When Mg2CdSc6Zn3 (Cmmm) is calculated with PBEsol, the near-Fermi-level density of states (DOS, window half-width ≈ 0.4 eV) is 0.918 states/eV per atom, the shear modulus (VRH average) is 35.35 GPa, the Young's modulus (Voigt–Reuss–Hill average) is 90.26 GPa, the Γ-point frequency of the computational cell's topmost phonon branch is 263.1 cm-1, the alloy formation enthalpy from the P4/mmm parent compounds MgSc2Zn and CdSc2Zn is -1.848 meV atom⁻¹ and the VRH Poisson's ratio is 0.277. We ran r2SCAN+D4 on CsRbO2Cl (Cm) (remark: doubtful: the average over energy may be far from the value at the Fermi level itself, and can even change the other way) and found that its near-Fermi-level density of states (DOS, window half-width ≈ 0.4 eV) is 1.060 states/eV per atom. We ran HSE06+D3(BJ) on TaWMo2S8 (P3m1) ((0001) biaxial strain, ε = +1%) and found that its near-Fermi-level density of states (DOS, window half-width ≈ 0.4 eV) is 0.149 states/eV per atom, its strain energy per atom is 3.407 meV atom⁻¹ and its average in-plane stress (tensile positive) is 3.163 GPa. We ran r²SCAN on Ti4RuIrSi4 (C2/m) and found that its near-Fermi-level density of states (DOS, window half-width ≈ 0.4 eV) is 0.687 states/eV per atom, its Γ-point frequency of the computational cell's topmost phonon branch is 510.8 cm-1 and its alloy formation enthalpy from the Immm parent compounds Ti2IrSi2 and Ti2RuSi2 is -0.303 meV atom⁻¹. When ordered Ba0.5Ca1.5SnBi (Fmmm) is calculated with r²SCAN, the near-Fermi-level density of states (DOS, window half-width ≈ 0.4 eV) is 0.434 states/eV per atom and the Γ-point frequency of the computational cell's topmost phonon branch is 166.8 cm-1. We ran LDA on ZnTe (P63/mmc) and found that its near-Fermi-level density of states (DOS, window half-width ≈ 0.4 eV) is 0.319 states/eV per atom. When Ta8AlGaGe2 (P422) (+2.4% biaxial strain in the (001) plane) is calculated with r2SCAN+SOC, the near-Fermi-level density of states (DOS, window half-width ≈ 0.4 eV) is 0.544 states/eV per atom, the strain energy per atom is 23.17 meV atom⁻¹ and the average in-plane stress (tensile positive) is 8.974 GPa. When Ni9Ga2Ge (P-3m1) is calculated with r2SCAN+rVV10, the near-Fermi-level density of states (DOS, window half-width ≈ 0.4 eV) is 0.621 states/eV per atom, the spin polarisation in the vicinity of the Fermi level is -45.26 %, the highest spin moment of any atom is 0.297 μ_B and the alloy formation enthalpy from the Pm-3m parent compounds Ni3Ge and Ni3Ga is -0.354 meV atom⁻¹.